DFT results

L12 ScIr₃, r2SCAN structure | HSE06 + Boltzmann transport with a constant mean free path (remark: the same calculation in r2SCAN missed its lab check) | nH(295 K) from the magnitude of the mean Hall coefficient: 13.2 ×10²² cm⁻³ | Hall mobility μH at 295 K per nanometer of mean free path: 0.653 cm²/Vs
CF₃ + FCO dissociation channel of the isolated CF₃COF molecule, parent molecule: trifluoroacetyl fluoride | r2SCAN-D4//ωB97X-D3(BJ) (remark: not checked against measurements) | dissociation energy at 0 K: 3.56 eV
H/Si(111) at 1 ML coverage (one H atop each surface Si), band of the Si-H stretch of SiH bonded to three Si (the lower in wavenumber of 2 such; 2 modes per cell) at the reacting site after the step Si-H* + Hf(NEtMe)4 → Si-Hf(NEtMe)3* + HNEtMe, 1.2 nm² cell | PBEsol (remark: not checked against measurements; the product may have lower forms; rough, from few k-points) | infrared band strength per cell, summed over the two in-plane axes: 0.0 km/mol
gas-phase reaction HfCl2(OH)2 → HfCl2(OH) + OH | ωB97M-V//PBE0-D3(BJ) (remark: not checked against measurements) | BDE_298: 549.9 kJ mol⁻¹ | reaction free energy at 298 K and 1 bar: 507 kJ mol⁻¹ | reaction free energy at 500 K and 1 bar: 478 kJ mol⁻¹ | reaction free energy at 700 K and 1 bar: 450 kJ mol⁻¹
gaseous MoOCl(OtBu), name: (tert-butoxo)chlorooxomolybdenum | PBE0-D3(BJ)//ωB97X-D3(BJ) (remark: not checked against measurements) | first vertical ionization energy: 8.31 eV | AIE: 7.86 eV | vertical electron affinity EA_v: 1.21 eV | EA (adiabatic): 1.38 eV | E(neutral) − E(anion) at the anion's equilibrium geometry: 1.54 eV
wurtzite GaN with Ca on 8.33% of the cation sites and Hf on 8.33% of the cation sites, stress-free, one quasi-random Ga40Ca4Hf4N48 cell | r2SCAN+rVV10 | effective CN of N: 3.8 | mean bond distance of N to its bonded neighbours: 1.968 angstrom
4H-carborundum, (Oᵢ + B_C) complex, 4H polytype, charge +1, Cs symmetry, local vibrational mode: the 3rd highest of 4, mainly a stretch of Si-O, in a phonon gap | r²SCAN | mode KE fraction on one nearby C: 0.45 | kinetic energy distribution (KED) fraction for the O atom in the defect: 0.21 | kinetic energy fraction of the mode localized on a Si neighbor at 1.75 Å from the defect O: 0.05 | kinetic energy distribution (KED) fraction for the B atom in the defect: 0.02 | tilt of the defect O atom's oscillation direction away from the c-axis: 54 °
amorphous HfSiO₄ with one added Co atom, charge +2, Fermi level at mid-gap, mean over cells' lowest sites | DD-PBE0 on r2SCAN geometries (remark: not checked against measurements; a learned potential made the glass) | solution energy relative to an isolated Co atom: -3.97 eV